compound; symmetry; case; method; remark; result
HfZr3C; Pm-3m; on the lattice of HfZr3O; AM05; -; density of states within about 0.2 eV of the Fermi level 1.086 states/eV per atom
intermetallic NbV₄W; F4̄3m; -; r²SCAN; -; density of states within about 0.2 eV of the Fermi level 0.412 states/eV per atom
intermetallic LaYCu₂Ga₆; Amm2; -; GGA-PBEsol; -; "density of states within about 0.2 eV of the Fermi level 0.279 states/eV per atom; shear modulus (Hill average) 48.59 GPa; Young's modulus (Hill average) 123.9 GPa; Poisson's ratio (Hill average) 0.275; longitudinal speed of sound in a polycrystal 4.678 km/s; transverse speed of sound in a polycrystal 2.605 km/s"
strontium copper silicide (SrCuSi); P6̄m2; -; r2SCAN+D3(BJ); -; "density of states within about 0.2 eV of the Fermi level 0.521 states/eV per atom; mean Fermi velocity 5.506 10⁵ m/s"
C₃MoNTi₃; Amm2; -; OFR2; -; density of states within about 0.2 eV of the Fermi level 0.377 states/eV per atom
In₂La₆NO; Fm3̄m; -; r²SCAN; doubtful; density of states within about 0.2 eV of the Fermi level 0.476 states/eV per atom
marcasite-type NiSb₂; -; -; revTPSS; -; density of states within about 0.2 eV of the Fermi level 0.448 states/eV per atom
PtTe2; P-3m1; +2.25% shear strain between [1-100] and [11-20]; vdW-DF3-opt2; -; "density of states within about 0.2 eV of the Fermi level 0.427 states/eV per atom; mean Fermi velocity 5.566 10⁵ m/s; energy relative to the unstrained cell 2.047 meV/atom; shear stress 1.148 GPa"
Cu₂S₃TeV; Cm; +1.5% biaxial strain parallel to (001), zero out-of-plane strain; HSE06+D3(BJ); -; "density of states within about 0.2 eV of the Fermi level 0.348 states/eV per atom; energy relative to the unstrained cell 3.141 meV/atom; mean in-plane stress, positive in tension 1.564 GPa"
Hf2ZnN; Cmcm; -; mBEEF; -; density of states within about 0.2 eV of the Fermi level 0.395 states/eV per atom
Ga₂InPSb₂; P3m1; at 2 GPa; r2SCAN+SOC; -; density of states within about 0.2 eV of the Fermi level 0.066 states/eV per atom
intermetallic YNiCu; P6̄m2; -; HSE; -; "density of states within about 0.2 eV of the Fermi level 0.502 states/eV per atom; mean Fermi velocity 5.207 10⁵ m/s"
Cr2O; P-3m1; on the lattice of V2O; HSE; -; "density of states within about 0.2 eV of the Fermi level 0.341 states/eV per atom; spin polarisation near the Fermi level 48.97 %; largest spin moment on one atom 2.010 μB"
intermetallic Ag₃CuAl₆; P3̄m1; -; HSE; -; density of states within about 0.2 eV of the Fermi level 0.185 states/eV per atom
S₃Se₂TeTi₃; R3; ε_[0001] = +2.4%, uniaxial; r²SCAN; -; density of states within about 0.2 eV of the Fermi level 0.274 states/eV per atom
B11 CuTi; -; +2.4% biaxial strain parallel to (100), zero out-of-plane strain; WC; -; "density of states within about 0.2 eV of the Fermi level 0.654 states/eV per atom; mean Fermi velocity 3.693 10⁵ m/s"